Computed values

Task: estimate the r2SCAN result for Sn2AlBa2F11 (P3_2).
Answer: E_f -3.4 eV/atom

Q: What does r2SCAN give for copper(I) tetrathiophosphate (I-42m)?
A: The B/G ratio is 2.37, the speed of sound (longitudinal) is 5.72 km/s, the vt is 2.98 km/s, the mean sound speed is 3.33 km/s, the ΘD is 384 K and the κL,min is 0.98 W/(m·K).

Task: estimate the r2SCAN result for La2SF4 (P4_2/mnm).
Answer: electron density-of-states effective mass 2.9 m_e, effective density of states in the conduction band at 300 K 1.2e+20 cm⁻³, energy distance from the lowest conduction band to the next 0.02 eV, mh 3.7 m_e, mh* (DOS) 4.5 m_e and effective density of states for holes at T = 300 K 2.4e+20 cm⁻³

Q: What does r²SCAN+rVV10 give for thorium nitride iodide (P4/nmm)?
A: The B/G ratio is 1.33, the speed of sound (longitudinal) is 3.13 km/s, the vt is 1.92 km/s, the mean sound speed is 2.12 km/s, the ΘD is 213 K and the κL,min is 0.44 W/(m·K).